crystal; system; method; remark; energy to move a solute from a substitutional site in bulk WSi2 to the WSi2 fracture surface (negative if bound) [eV]
B substituting for Si at the coincidence interface of tetragonal WSi2(110) with Si-terminated 3C-SiC(111); one solute atom per 0.71 nm², matched at 4:9 surface cells, rotated by 0.2°, SiC strained by -1.7% and -2.5%; r2SCAN; "not checked against measurements; an idealized interface, with no sites tried inside the SiC"; -0.06
S substituting for W at the tetragonal WSi2(110)/Ti-terminated TiN(111) coincidence interface; one solute atom per 0.71 nm², matched at 4:9 surface cells, rotated by 0.2°, TiN strained by 1.2% and 0.4%; r2SCAN; "not checked against measurements; an idealized interface, with no sites tried inside the TiN; the conductor would break within itself first"; -6.70